DFT results

DFT-HSE06 gives a neutral Pd vacancy (V_Pd) (next to 3 As, 8 Pd and 2 Pt) in triclinic As2 Pd8 Pt1 (P-1) (33-atom cell, from the pure elements) (remark: doubtful: it includes the strain energy of another functional's geometry) a formation energy of 1.18 eV.
r2SCAN+SOC predicts that a neutral La vacancy (V_La) (16-fold site) in monoclinic La4 N2 Sb1 (P21/m) (28-atom cell, from the pure elements) (remark: doubtful: it includes the strain energy of another functional's geometry) has a formation energy of 1.97 eV.
DFT-r2SCAN gives a neutral Ni vacancy (V_Ni) in cubic In2 Ni1 Pd1 (Fm-3m) (32-atom cell, from the pure elements) a formation energy of -0.21 eV.
BLYP gives a neutral Sb vacancy (V_Sb) (site 1 of 3) in rhombohedral Ga4 In1 P2 Sb3 (R3m) (30-atom cell, from the pure elements) (remark: doubtful: it includes the strain energy of another functional's geometry) a formation energy of 1.18 eV.
DFT-PBEsol predicts that a neutral Zr vacancy (V_Zr) in tetragonal Ga1 Pd5 Zr1 (P4/mmm) (28-atom cell, from the pure elements) has a formation energy of 5.76 eV.
DFT-PBEsol gives a neutral Nb-on-Ta antisite (Nb_Ta) (site 1 of 3) in monoclinic Nb5 Ta6 (C2/m) (33-atom cell, Ta-rich) a formation energy of -0.02 eV.
DFT-HSE06 gives neutral interstitial H (H_i) in monoclinic C1 Ge4 Si11 (Cm) (32-atom cell, from the pure elements) (remark: doubtful: it includes the strain energy of another functional's geometry) a formation energy of -0.34 eV.
DFT-PBEsol predicts that a neutral Cs-on-Na antisite (Cs_Na) in monoclinic Cs2 Na1 O4 V1 (P21/m) (32-atom cell, from the pure elements) has a formation energy of 0.74 eV.
SevenNet-l3i5 (machine-learned potential) predicts that a neutral Nb self-interstitial (Nb_i) in monoclinic Nb2 Pd1 Se6 (C2/m) (27-atom cell, from the pure elements) (remark: doubtful: it includes the strain energy of another functional's geometry) has a formation energy of 0.09 eV.
DFT-r2SCAN gives a neutral Ba self-interstitial (Ba_i) in tetragonal Ba1 Ga4 Pd3 (P4/mmm) (32-atom cell, from the pure elements) a formation energy of 3.25 eV.
r2SCAN+D3(BJ)-ATM gives a neutral Sn vacancy (site 1 of 4) in Y3Sn7 (Cmmm) (30-atom cell, Y-rich) a formation energy of -0.54 eV.
r2SCAN+D3(BJ) gives a neutral Hf vacancy (V_Hf) in tetragonal Hf1 Se1 Ta1 (P4/nmm) (24-atom cell, from the pure elements) a formation energy of 2.82 eV.